Computed values

crystal; space group; theory; result
Mg30O32SrTi; P4/mmm, No. 123; r²SCAN+U; "magnitude of the Ti quadrupole coupling constant 34.8 MHz; highest ν_NQR(Ti) 7.45 MHz"
CuGe2IrLa; I-4m2, No. 119; r2SCAN; "mean Bader basin volume V_Bader of La 21.2 Å3; mean Bader basin volume V_Bader of Ir 22.3 Å3; mean Bader basin volume V_Bader of Cu 13.6 Å3; mean Bader basin volume V_Bader of Ge 17.9 Å3"
Fe2GaRh4Zn; P4/mmm, No. 123; r2SCAN; "electric field gradient (EFG) V_zz at rhodium nuclei -1.23 ×10²¹ V/m²; EFG asymmetry parameter η at the Rh site 1; electric field gradient (EFG) V_zz at zinc nuclei 0.04 ×10²¹ V/m²; EFG asymmetry parameter η at the Zn site 0.00; magnitude of the Zn quadrupole coupling constant 0.124 MHz; highest ν_NQR(Zn) 0.037 MHz"
C2H4Cl2; Pnma, No. 62; r²SCAN+rVV10; "shortest C–H bond length 1.09 Å; shortest C–Cl bond length 1.80 Å"
monoclinic lanthanum tantalate; -; r²SCAN shifted to the HSE06 gap; "index of refraction at 589 nm along a principal axis tilted 18° from a 2.12; principal index of refraction at λ = 589 nm with vibration direction 29° from c 2.14; refractive index n along [010] at λ = 589 nm 2.15"
La3P4Pt2; C2/m, No. 12; r2SCAN; "density of states at the Fermi level with spin-orbit coupling 0.43 per eV per atom; SOC-corrected cohesive energy 5.31 eV/atom"
RbLiZrF6; P-31c; r²SCAN shifted to the HSE06 gap; "ordinary index n_o at 589 nm (E ⊥ c) 1.42; real part of the refractive index for E ∥ c at 589 nm 1.41"
HgI3; C2; r²SCAN+rVV10; "ratio of bulk modulus to shear modulus 2.03; longitudinal wave velocity 1.75 km s⁻¹; transverse speed of sound 0.95 km s⁻¹; mean sound speed 1.06 km s⁻¹; characteristic Debye temperature Θ 92 K; κ_L,min 0.17 W/m-K"
In4Mg3Pd2; C2/m, No. 12; r2SCAN; "CIELAB lightness L* 88; CIELAB red-green coordinate a* -1; yellowness (b*) 1; C* (CIELAB color) 1"
BaBiPdSn; Cmcm, No. 63; r²SCAN+rVV10; "absorption cross section per unit volume of a small sphere in water from 400 to 700 nm 23 μm²/μm³; absorption cross section per unit volume of a small sphere in water from 700 to 1350 nm 7.1 μm²/μm³"
La2ZnCoO6; R-3; r²SCAN+U; largest on-site spin moment (sphere-integrated) 1.07 Bohr magnetons
Os3Pu5; I4/mcm, No. 140; r2SCAN; total magnetic moment per atom 3.16 Bohr magnetons per atom
IrNb2Ti; Ama2, No. 40; r2SCAN; "G 93.9 GPa; E 246 GPa; ν 0.31; D_calc 10.7 g/cm³; incompressibility K 218 GPa; A_U 0.41"
MgH2P2O6·4H2O; P-1; r²SCAN+rVV10; "elastic stiffness C44 28.4 GPa; elastic stiffness C55 15.9 GPa; elastic stiffness C66 7.8 GPa; elastic stiffness C14 4.2 GPa; elastic stiffness C15 1.2 GPa; elastic stiffness C16 7.2 GPa"
barium gallate; Ama2, No. 40; r2SCAN; "electron occupation of the 5p subshell per barium atom 5.9; centre of gravity of the occupied Ba 5p states with respect to the top of the valence band -10.18 eV; electron occupation of the 4s subshell per gallium atom 0.5; centre of gravity of the occupied Ga 4s states with respect to the top of the valence band -5.05 eV; electron occupation of the 4p subshell per gallium atom 0.8; centre of gravity of the occupied Ga 4p states with respect to the top of the valence band -2.87 eV"
Ge5La2; Cmmm, No. 65; r2SCAN; "avg. Bader charge (La) 1.46 e; avg. Bader charge (Ge) -0.58 e"